Calculated properties

| Compound | System | Method | Remark | Result |
|---|---|---|---|---|
| parallel bilayer of SnSe2 in AbC CaB stacking | stacking sequence read from the bottom up, capital letters denote anions | LDA | not checked against measurements | energy relative to AbC AbC stacking 106.12 meV per unit cell; interlayer spacing between the facing atomic planes 3.650 Å |
| parallel bilayer of PtSe2 on HfS2 with its upper layer shifted 1/6 of the cell's long diagonal from AbC CaB stacking | sites lettered from the bottom, anions in capitals, strained to a common lattice, AbC AbC is at 1/3 | r2SCAN+rVV10 | not checked against measurements | energy relative to AbC AbC stacking 50.28 meV per unit cell; interlayer spacing between the facing atomic planes 3.447 Å; electrostatic potential step (vacuum above minus below) 48.0 mV |
| parallel heterobilayer of HfSe2 on ZrSe2 with AbC BcA stacking | bottom-up stacking notation, uppercase anions, strained into a commensurate 1×1 cell | HSE06-D3(BJ) on r2SCAN+rVV10 geometries | not checked against measurements; sensitive to the layer spacing, which this method didn't relax | energy relative to AbC AbC stacking 43.54 meV per unit cell |
| a parallel bilayer of PtSe2 on HfSe2 in AbC BcA stacking | sites lettered from the bottom, anions in capitals, strained to a common lattice | HSE06-D3(BJ) on r2SCAN+rVV10 geometries | not checked against measurements; sensitive to the layer spacing, which this method didn't relax | energy relative to AbC AbC stacking 42.84 meV per unit cell |
| parallel bilayer of HfSe2 with its upper layer shifted 5/6 of the cell's long diagonal from AbC CaB stacking | sites lettered from the bottom, anions in capitals, AbC AbC is at 1/3 | r2SCAN+rVV10 | not checked against measurements | energy relative to AbC AbC stacking 56.37 meV per unit cell; interlayer spacing between the facing atomic planes 3.516 Å |